orthorhombic WYN3 [Ama2, no. 40], at 300 K
functional: r²SCAN
median free path ℓ of the phonons that carry heat: 40 nm
thermal-conductivity-weighted median phonon group velocity: 3.0 km/s
κ-weighted median phonon relaxation time: 12 ps

Cr2P4O13 [P21/c], at 600 K
functional: r2SCAN+U
median free path ℓ of the phonons that carry heat: 10 nm
thermal-conductivity-weighted median phonon group velocity: 3.6 km/s
κ-weighted median phonon relaxation time: 2.9 ps

trigonal InZnAgF6 [P-31c, no. 163], at 300 K
functional: r²SCAN
median free path ℓ of the phonons that carry heat: 5.8 nm
thermal-conductivity-weighted median phonon group velocity: 1.5 km/s
κ-weighted median phonon relaxation time: 3.6 ps

FrY3F10 [Fm-3m], at 600 K
functional: r²SCAN
median free path ℓ of the phonons that carry heat: 11 nm
thermal-conductivity-weighted median phonon group velocity: 2.1 km/s
κ-weighted median phonon relaxation time: 6.3 ps

tetragonal BaCu4TiO17P4 [P42_12, no. 90], at 300 K
functional: r²SCAN
median free path ℓ of the phonons that carry heat: 21 nm
thermal-conductivity-weighted median phonon group velocity: 2.3 km/s
κ-weighted median phonon relaxation time: 9.3 ps

tetragonal SmOBr (samarium oxybromide) [P4/nmm, no. 129], at 600 K
functional: r2SCAN+rVV10
median free path ℓ of the phonons that carry heat: 8.7 nm
thermal-conductivity-weighted median phonon group velocity: 2.6 km/s
κ-weighted median phonon relaxation time: 3.3 ps

BeS [R3m], at 300 K
functional: r²SCAN
median free path ℓ of the phonons that carry heat: 190 nm
thermal-conductivity-weighted median phonon group velocity: 4.8 km/s
κ-weighted median phonon relaxation time: 36 ps

half-Heusler CoZrSb, at 300 K
functional: r²SCAN
median free path ℓ of the phonons that carry heat: 43 nm
thermal-conductivity-weighted median phonon group velocity: 2.9 km/s
κ-weighted median phonon relaxation time: 15 ps

monoclinic Bi4Sc2Ba3 [C2/m, no. 12], at 300 K
functional: r2SCAN+rVV10
median free path ℓ of the phonons that carry heat: 13 nm
thermal-conductivity-weighted median phonon group velocity: 1.2 km/s
κ-weighted median phonon relaxation time: 11 ps

GaSiSe [R-3m], at 300 K
functional: r2SCAN+rVV10
median free path ℓ of the phonons that carry heat: 190 nm
thermal-conductivity-weighted median phonon group velocity: 2.5 km/s
κ-weighted median phonon relaxation time: 70 ps

monoclinic Sc2BaSi3O10 [P2_1/m, no. 11], at 300 K
functional: r²SCAN
median free path ℓ of the phonons that carry heat: 40 nm
thermal-conductivity-weighted median phonon group velocity: 3.0 km/s
κ-weighted median phonon relaxation time: 13 ps

calcite-type scandium borate, at 300 K
functional: r²SCAN
median free path ℓ of the phonons that carry heat: 33 nm
thermal-conductivity-weighted median phonon group velocity: 4.3 km/s
κ-weighted median phonon relaxation time: 7.0 ps

trigonal Gd2O2Se (gadolinium oxyselenide) [P-3m1, no. 164], at 300 K
functional: r²SCAN
median free path ℓ of the phonons that carry heat: 44 nm
thermal-conductivity-weighted median phonon group velocity: 2.3 km/s
κ-weighted median phonon relaxation time: 20 ps

Zn2MnS3 [Cc], at 300 K
functional: r²SCAN
median free path ℓ of the phonons that carry heat: 270 nm
thermal-conductivity-weighted median phonon group velocity: 2.7 km/s
κ-weighted median phonon relaxation time: 91 ps

orthorhombic ZnK2Ge2O6 [C222_1, no. 20], at 300 K
functional: r²SCAN
median free path ℓ of the phonons that carry heat: 3.2 nm
thermal-conductivity-weighted median phonon group velocity: 1.9 km/s
κ-weighted median phonon relaxation time: 1.8 ps

tetragonal BeSe (beryllium selenide) [P4_2/mnm, no. 136], at 300 K
functional: r²SCAN
median free path ℓ of the phonons that carry heat: 91 nm
thermal-conductivity-weighted median phonon group velocity: 2.8 km/s
κ-weighted median phonon relaxation time: 29 ps

4H-barium manganite, at 600 K
functional: r2SCAN+U
median free path ℓ of the phonons that carry heat: 18 nm
thermal-conductivity-weighted median phonon group velocity: 3.0 km/s
κ-weighted median phonon relaxation time: 6.5 ps

trigonal IrMnBaO6 [P312, no. 149], at 600 K
functional: r2SCAN+U
median free path ℓ of the phonons that carry heat: 9.8 nm
thermal-conductivity-weighted median phonon group velocity: 2.3 km/s
κ-weighted median phonon relaxation time: 4.5 ps

hexagonal Ga2AuCuO4 [P-6m2, no. 187], at 600 K
functional: r²SCAN
median free path ℓ of the phonons that carry heat: 32 nm
thermal-conductivity-weighted median phonon group velocity: 2.9 km/s
κ-weighted median phonon relaxation time: 12 ps

LiRuF6 [R-3], at 300 K
functional: r²SCAN
median free path ℓ of the phonons that carry heat: 7.7 nm
thermal-conductivity-weighted median phonon group velocity: 2.0 km/s
κ-weighted median phonon relaxation time: 3.9 ps

tetragonal NiSr2SbO6 [I4/m, no. 87], at 600 K
functional: r2SCAN+U
median free path ℓ of the phonons that carry heat: 4.5 nm
thermal-conductivity-weighted median phonon group velocity: 2.7 km/s
κ-weighted median phonon relaxation time: 1.6 ps

cubic Cu3Er3Sb4 [I-43d, no. 220], at 600 K
functional: r²SCAN
median free path ℓ of the phonons that carry heat: 16 nm
thermal-conductivity-weighted median phonon group velocity: 2.2 km/s
κ-weighted median phonon relaxation time: 7.7 ps

rhombohedral FeNi2BiO6 [R3, no. 146], at 300 K
functional: r2SCAN+U
median free path ℓ of the phonons that carry heat: 100 nm
thermal-conductivity-weighted median phonon group velocity: 3.1 km/s
κ-weighted median phonon relaxation time: 26 ps

orthorhombic MnBa2Se3 [Pnma, no. 62], at 600 K
functional: r2SCAN+rVV10
median free path ℓ of the phonons that carry heat: 11 nm
thermal-conductivity-weighted median phonon group velocity: 1.8 km/s
κ-weighted median phonon relaxation time: 6.1 ps

cubic Rh2CaO4 [Fd-3m, no. 227], at 600 K
functional: r²SCAN
median free path ℓ of the phonons that carry heat: 33 nm
thermal-conductivity-weighted median phonon group velocity: 3.1 km/s
κ-weighted median phonon relaxation time: 9.1 ps

SrDy2S4 [Pnma], at 300 K
functional: r²SCAN
median free path ℓ of the phonons that carry heat: 34 nm
thermal-conductivity-weighted median phonon group velocity: 2.2 km/s
κ-weighted median phonon relaxation time: 11 ps

rhombohedral Fe4NiZnO8 [R3m, no. 160], at 300 K
functional: r2SCAN+U
median free path ℓ of the phonons that carry heat: 30 nm
thermal-conductivity-weighted median phonon group velocity: 3.5 km/s
κ-weighted median phonon relaxation time: 6.3 ps

perovskite lanthanum scandate, at 300 K
functional: r²SCAN
median free path ℓ of the phonons that carry heat: 72 nm
thermal-conductivity-weighted median phonon group velocity: 3.3 km/s
κ-weighted median phonon relaxation time: 19 ps

Mg2Ga2SeS4 [P-3m1], at 600 K
functional: r2SCAN+rVV10
median free path ℓ of the phonons that carry heat: 20 nm
thermal-conductivity-weighted median phonon group velocity: 2.6 km/s
κ-weighted median phonon relaxation time: 6.9 ps

tetragonal MoO5P [P4/n, no. 85], at 600 K
functional: r2SCAN+U+rVV10
median free path ℓ of the phonons that carry heat: 19 nm
thermal-conductivity-weighted median phonon group velocity: 3.2 km/s
κ-weighted median phonon relaxation time: 5.8 ps

ZrSnO3 [R-3], at 600 K
functional: r2SCAN+rVV10
median free path ℓ of the phonons that carry heat: 50 nm
thermal-conductivity-weighted median phonon group velocity: 3.1 km/s
κ-weighted median phonon relaxation time: 18 ps

rhombohedral chromium(III) sulfide, at 300 K
functional: r²SCAN
median free path ℓ of the phonons that carry heat: 82 nm
thermal-conductivity-weighted median phonon group velocity: 3.3 km/s
κ-weighted median phonon relaxation time: 25 ps